Within r²SCAN+rVV10, the reaction WF5* → WF4* + F* (further dissociation; following WF6 → WF5* + F*; the grafted W is bonded to three Ru of the surface) on pristine Ru(0001) surface (in-plane supercell area 1.01 nm²) is found to have a TS bond length of the W–F bond that is cleaved of 2.70 Å and a lower bound on the imaginary frequency of the transition state of 118 1/cm.

Within r²SCAN+rVV10, the reaction WF6 → WF5* + F* (dissociative adsorption) on bare W(110) (1.13 nm² cell) is found to have a TS bond length of the W–F bond that is cleaved of 2.10 Å and a lower bound on the imaginary frequency of the transition state of 17 1/cm.